Simulation summary

Task: estimate the r2SCAN meta-GGA result for Ru at the Σ5 (310)[001] symmetric tilt grain boundary in bcc Mo (substituting for Mo 1.2 Å from the boundary plane, one solute atom per 0.78 nm²) (remark: this method missed its lab check).
Answer: segregation energy ΔE<sub>seg</sub> from a bulk Mo substitutional site (negative if bound) -0.68 eV